indium-doped 4H-SiC (P6_3mc) containing 1.0×10²¹ cm⁻³ of substitutional In_C (2.08% of that sublattice) (neutral dopants periodically arranged on hexagonal sites (4 Si neighbors, symmetry 3m), undoped lattice constants from r2SCAN, SOC omitted) was studied in HSE06 on r2SCAN geometries (remark: not checked against measurements; another form is close in energy, and other methods may prefer it), where its computed mean energy of the majority-spin In p level in the gap (above the valence band edge) equals 1.36 eV, its computed bottom of the majority-spin In p level in the gap (above the valence band edge) equals 1.25 eV, its computed top of the majority-spin In p level in the gap (above the valence band edge) equals 1.47 eV, its occupied fraction of the majority-spin In p-derived defect level in the energy gap equals 100 % and its share on In of the majority-spin In p level in the gap equals 31 %.